Simulation summary

amino-functionalized HfO$_2$(001) (monoclinic phase, μ-NH$_2$ coverage 3.8/nm², μ-OH coverage 3.8/nm²), reaction O-H* + MoCl5 → O-MoCl4* + HCl, lateral cell area: 1.06 nm² by rev-vdW-DF2//r2SCAN+rVV10 (remark: r2SCAN+rVV10 missed its lab check on barriers; the adsorbed molecule has a nearly broken bond; the slab has a lower form) => surface reaction barrier starting from the adsorbed state 0.56 eV